transition-state theory on r2SCAN+rVV10 gives the reaction C2H3O2* → C2H3O* + O* at a full inhibitor layer of acetic acid (bound by AcOH → C2H3O2* + ½ H2; 5.6 per nm²) on pristine TiN(100) (1.78 nm² supercell) (remark: this method missed its lab check on layers' densities and losses; faster ways of decomposing weren't searched; the product can fall back, so it assumes a further step that takes 1 s; the products may lie far above their lowest places; with estimated vibrations) a log10 of the net rate per site in s⁻¹, ignoring competing reactions (150 °C) of -22.6, a log10 of the net rate per site in s⁻¹, ignoring competing reactions (250 °C) of -18.3, a log10 of the net rate per site in s⁻¹, ignoring competing reactions (350 °C) of -15.4 and a log10 of the net rate per site in s⁻¹, ignoring competing reactions (450 °C) of -13.3.
r2SCAN+rVV10 gives the reaction Ge-H* + MoOCl4 → Ge-(MoOCl4·H)* on H/Ge(100)-(2×1) at one H per dimer atom (1.28 nm² supercell) (remark: this method missed its lab check on barriers; a higher saddle may lie on the way; an electron probably moves on adsorption) an activation barrier (from the adsorbed state) of 1.04 eV.
transition-state theory on r2SCAN+rVV10 gives the reaction O-H* + MoOCl4 → O-MoOCl3* + HCl on Si0.5Ge0.5(100), with OH on each dimer's Si and H on its Ge, on alternate sides of the row (1.22 nm² cell, gas at 10 Pa) (remark: this method missed its lab check on sticking probabilities; an electron probably moves on adsorption; one random arrangement of the alloy) a Arrhenius activation energy of the reaction from the adsorbed state (250 °C) of 0.76 eV, a log10 of the prefactor of the reaction from the adsorbed state in s⁻¹ (250 °C) of 11.9 and a log10 of the rate constant of the reaction from the adsorbed state in s⁻¹ (250 °C) of 4.6.
transition-state theory on optB88-vdW//r2SCAN+rVV10 gives the reaction O-H* + HfCl4 → O-HfCl3* + HCl at a full inhibitor layer of pinacolborane (bound by HBpin + H* → BC6H12O2* + H2; 3.3 per nm²), less one molecule per cell, on amorphous HfO2 with 6.7 OH/nm² (1.19 nm² surface unit cell, gas-phase pressure of 10 Pa) (remark: not checked against measurements; from a constrained structure, not a true saddle; one patch of a glass that a learned potential made; the rate leaves out the wait in a deeper state, so may be far too fast; the top may be a constrained point on the way into the layer; with estimated vibrations) a Arrhenius activation energy of the reaction from the adsorbed state (250 °C) of 0.14 eV, a log10 of the rate constant of the reaction from the adsorbed state in s⁻¹ (250 °C) of 11.1, a log10 of the reverse rate constant in s⁻¹ (250 °C) of 8.6 and a log10 of the reaction probability per collision (250 °C) of 0.0.
transition-state theory on optB88-vdW//r2SCAN+rVV10 gives the reaction PhPO3H2 → C6H6O3P* + H* (by O-H scission, opening one of the surface's Si-O bonds; PhPO3H2 = phenylphosphonic acid) on methylated amorphous SiO2 (a model of SiOCH), with 2.8 Si-CH3 and 1.4 OH per nm² (1.45 nm² cell, gas at 10 Pa) (remark: r2SCAN+rVV10 missed its lab check on sticking probabilities; a lower path may exist; one patch of a glass that a learned potential made; the product can fall back, so it assumes a further step that takes 1 s; the slab may have a lower form; with estimated vibrations) a log10 of the net rate per site in s⁻¹, ignoring competing reactions (150 °C) of -10.6, a log10 of the net rate per site in s⁻¹, ignoring competing reactions (250 °C) of -9.1, a log10 of the net rate per site in s⁻¹, ignoring competing reactions (350 °C) of -10.1 and a log10 of the net rate per site in s⁻¹, ignoring competing reactions (450 °C) of -10.9.
rev-vdW-DF2//r2SCAN+rVV10 gives the reaction C4H9S* + H2 → BuSH + H* at a full inhibitor layer of butanethiol (bound by BuSH + OH* → C4H9S* + H2O; 3.8 per nm²) on disordered RuO2 on Ru(0001) with an OH density of 3.8 nm⁻² (ruthenium native-oxide model) (1.57 nm² supercell) (remark: r2SCAN+rVV10 missed its lab check on layers' densities and losses; a structure isn't fully relaxed; its electronic state is in doubt; one patch of a glass that a learned potential made) an activation barrier (from the adsorbed state) of 1.15 eV and a transition-state energy (relative to the separated reactants) of 0.88 eV.
transition-state theory on r2SCAN+rVV10 gives MoCl5 adsorbed on a full inhibitor layer of phenylphosphonic acid (bound by PhPO3H2 → PC6H6O3* + ½ H2; 2.0 per nm²), less one molecule per cell, on bare Mo(110) (1.54 nm² cell) (remark: not checked against measurements; with estimated vibrations) a Arrhenius activation energy of molecular desorption (400 °C) of 7.12 eV, a log10 of the prefactor of molecular desorption in s⁻¹ (400 °C) of 18.1, a log10 of the rate constant of molecular desorption in s⁻¹ (250 °C) of -50.5, a log10 of the rate constant of molecular desorption in s⁻¹ (400 °C) of -35.2 and a log10 of the rate constant of molecular desorption in s⁻¹ (550 °C) of -25.5.
transition-state theory on r2SCAN+rVV10 gives MoOCl4 adsorbed on pristine NiAl(110) (0.92 nm² supercell) (remark: not checked against measurements) a Arrhenius activation energy of molecular desorption (250 °C) of 3.13 eV, a log10 of the prefactor of molecular desorption in s⁻¹ (250 °C) of 17.1, a log10 of the rate constant of molecular desorption in s⁻¹ (150 °C) of -20.2, a log10 of the rate constant of molecular desorption in s⁻¹ (250 °C) of -13.0, a log10 of the rate constant of molecular desorption in s⁻¹ (350 °C) of -8.2 and a log10 of the rate constant of molecular desorption in s⁻¹ (450 °C) of -4.7.
transition-state theory on optB88-vdW//r2SCAN+rVV10 predicts that the reaction Ta(NtBu)(NMe2)3 → Ta(NtBu)(NMe2)2* + NMe2* (Ta(NtBu)(NMe2)3 = (tert-butylimido)tris(dimethylamido)tantalum) at a full inhibitor layer of aniline (bound by aniline → C6H6N* + ½ H2; 2.7 per nm²), less one molecule per cell, on bare W(110) surface (1.48 nm² surface unit cell, gas-phase pressure of 10 Pa) (remark: not checked against measurements; its electronic state is in doubt; the product can fall back, so it assumes a further step that takes 1 s; with estimated vibrations) has a log10 of the net rate per site in s⁻¹, ignoring competing reactions (150 °C) of -7.5, a log10 of the net rate per site in s⁻¹, ignoring competing reactions (250 °C) of -9.7 and a log10 of the net rate per site in s⁻¹, ignoring competing reactions (350 °C) of -11.2.
r2SCAN+rVV10 gives the reaction N-H* + Ru(PhEt)(Et-chd) → N-Ru(Et-chd)(PhEt·H)* (Ru(PhEt)(Et-chd) = (1-ethyl-1,4-cyclohexadiene)(ethylbenzene)ruthenium) on amorphous Si3N4 bearing 4.3 fluorine atoms and 4.3 NH groups per square nanometer (1.16 nm² supercell) (remark: this method missed its lab check on barriers; a higher saddle may lie on the way; a lower path may exist; crowded by its periodic images; its edge-sharing tetrahedra may be unusually reactive; one patch of a glass that a learned potential made; the slab has a lower form) an activation barrier (from the adsorbed state) of 2.38 eV.
r2SCAN+rVV10 gives the reaction imidazole → C3H3N2* + H* (by C-H scission) on bare Ru(0001) (1.01 nm² cell) (remark: not checked against measurements) a reaction energy (from the separated reactants to the adsorbed products) of -2.35 eV.
optB88-vdW//r2SCAN+rVV10 predicts that the reaction MoOF3* + H2 → MoHOF2* + HF on wurtzite CoO(0001) with 5.7 bridging OH per nm² (a model of cobalt's native oxide), carrying the product of MoOF4 → MoOF3* + F* (1.40 nm² supercell) (remark: not checked against measurements; the precursor's own reaction is doubtful; this method nearly closes the oxide's gap) has a reaction energy (from the separated reactants to the separated products) of 1.57 eV and a reaction energy (from the separated reactants to the separated products, with the surface annealed) of 1.22 eV.